Computed values

With r2SCAN meta-GGA, we obtain for MoVTa [Imma] a ρ<sub>calc</sub> of 11.40 g/cm^3, an average nearest-neighbour interatomic distance of 2.709 Å, an a-axis length of 5.133 Å, a lattice parameter b of 5.142 Å, a lattice parameter c of 7.236 Å and a mean V–neighbor distance (6 nearest neighbors) of 2.566 Å. Calculations on Cs<sub>2</sub>GeF<sub>2</sub>Br<sub>3</sub>Cl [Fmm2] with HSE06 hybrid DFT yield a ρ<sub>calc</sub> of 3.650 g/cm^3, an average nearest-neighbour interatomic distance of 2.510 Å, an a-axis length of 10.50 Å, a lattice parameter b of 10.51 Å, a lattice parameter c of 10.74 Å and a mean Cl NN distance of 2.297 Å. Calculations on RhRu<sub>5</sub>Ta<sub>2</sub> [Amm2] with r2SCAN meta-GGA yield a ρ<sub>calc</sub> of 13.87 g/cm^3, an average nearest-neighbour interatomic distance of 2.685 Å, an a-axis length of 4.360 Å, a lattice parameter b of 5.535 Å, a lattice parameter c of 9.622 Å and a mean Rh–neighbor distance (12 nearest neighbors) of 2.742 Å. Calculations on Al<sub>8</sub>Pt<sub>3</sub>NiRu<sub>4</sub> [I4/mmm] with r2SCAN meta-GGA yield a ρ<sub>calc</sub> of 9.843 g/cm^3, an average nearest-neighbour interatomic distance of 2.558 Å, an a-axis length of 8.322 Å, a lattice parameter c of 6.158 Å, a mean Pt–neighbor distance (8 nearest neighbors) of 2.603 Å and a mean Ni–neighbor distance (8 nearest neighbors) of 2.545 Å. With HSE06 hybrid DFT, we obtain for CuAgAl2Te4 [#82] a ρ<sub>calc</sub> of 5.242 g/cm^3, an average nearest-neighbour interatomic distance of 2.646 Å, an a-axis length of 6.208 Å, a lattice parameter c of 12.10 Å, a mean Cu–neighbor distance (4 nearest neighbors) of 2.625 Å and a mean Ag–neighbor distance (4 nearest neighbors) of 2.777 Å. Calculations on ZrTiS<sub>4</sub> [C2/c] with HSE06+D3 yield a ρ<sub>calc</sub> of 3.487 g/cm^3, an average nearest-neighbour interatomic distance of 2.441 Å, an a-axis length of 11.80 Å, a lattice parameter b of 7.068 Å, a lattice parameter c of 6.102 Å and a lattice angle β of the conventional cell of 90.04 degrees. Calculations on Ga<sub>3</sub>Ta<sub>4</sub>Hf<sub>4</sub>Si [P2] with r2SCAN meta-GGA yield a ρ<sub>calc</sub> of 13.06 g/cm^3, an average nearest-neighbour interatomic distance of 2.676 Å, an a-axis length of 5.147 Å, a lattice parameter b of 6.432 Å, a lattice parameter c of 6.433 Å and a lattice angle β of the conventional cell of 90.15 degrees. Calculations on SnInTi<sub>4</sub> [P-6m2] with r2SCAN meta-GGA yield a ρ<sub>calc</sub> of 6.429 g/cm^3, an average nearest-neighbour interatomic distance of 2.754 Å and a mean In–neighbor distance (11 nearest neighbors) of 2.942 Å. Calculations on In<sub>6</sub>Mn<sub>3</sub>Zr [Pm] with r2SCAN meta-GGA yield a ρ<sub>calc</sub> of 7.625 g/cm^3, an average nearest-neighbour interatomic distance of 2.971 Å, an a-axis length of 6.901 Å, a lattice parameter b of 4.302 Å, a lattice parameter c of 6.932 Å and a lattice angle β of the conventional cell of 91.18 degrees. With r2SCAN meta-GGA, we obtain for CdZn<sub>2</sub>CuTiMg<sub>2</sub>Si<sub>2</sub> [Amm2] a ρ<sub>calc</sub> of 5.211 g/cm^3, an average nearest-neighbour interatomic distance of 2.576 Å, an a-axis length of 3.957 Å, a lattice parameter b of 10.86 Å, a lattice parameter c of 6.814 Å and a mean Mg–neighbor distance (15 nearest neighbors) of 3.072 Å. With r2SCAN meta-GGA, we obtain for Mg4Pd6BiSb [C2/m] a ρ<sub>calc</sub> of 8.661 g/cm^3, an average nearest-neighbour interatomic distance of 2.729 Å, an a-axis length of 13.74 Å, a lattice parameter b of 4.588 Å, a lattice parameter c of 7.948 Å and a lattice angle β of the conventional cell of 125.3 degrees. Calculations on MoMn<sub>3</sub>V<sub>4</sub> [Im-3m] with r2SCAN meta-GGA (remark: doubtful) yield a ρ<sub>calc</sub> of 7.071 g/cm^3, an average nearest-neighbour interatomic distance of 2.607 Å, an a-axis length of 6.020 Å, a mean Mo–neighbor distance (8 nearest neighbors) of 2.607 Å and a mean Mn–neighbor distance (8 nearest neighbors) of 2.607 Å. Calculations on Al<sub>4</sub>Ba<sub>4</sub>P<sub>4</sub>ON [Cmmm] with r2SCAN meta-GGA yield a ρ<sub>calc</sub> of 3.925 g/cm^3, an average nearest-neighbour interatomic distance of 2.457 Å, an a-axis length of 5.670 Å, a lattice parameter b of 21.35 Å, a lattice parameter c of 5.670 Å and a mean O–neighbor distance (4 nearest neighbors) of 2.056 Å. Calculations on HfWTeS<sub>3</sub> [Cm] with r2SCAN+rVV10 yield a ρ<sub>calc</sub> of 7.278 g/cm^3, an average nearest-neighbour interatomic distance of 2.496 Å, an a-axis length of 13.97 Å, a lattice parameter b of 3.449 Å, a lattice parameter c of 6.048 Å and a lattice angle β of the conventional cell of 113.4 degrees. With r2SCAN meta-GGA, we obtain for Ta<sub>8</sub>Nb [I4/mmm] a ρ<sub>calc</sub> of 15.72 g/cm^3, an average nearest-neighbour interatomic distance of 2.858 Å, an a-axis length of 9.926 Å, a lattice parameter c of 3.304 Å and a mean Ta–neighbor distance (8 nearest neighbors) of 2.865 Å. With r2SCAN meta-GGA, we obtain for YLu<sub>7</sub>N<sub>4</sub>Bi<sub>4</sub> [I-42m] a ρ<sub>calc</sub> of 10.34 g/cm^3, an average nearest-neighbour interatomic distance of 2.452 Å, an a-axis length of 6.305 Å, a lattice parameter c of 17.83 Å, a mean Y NN distance of 2.356 Å and a mean Lu NN distance of 2.231 Å.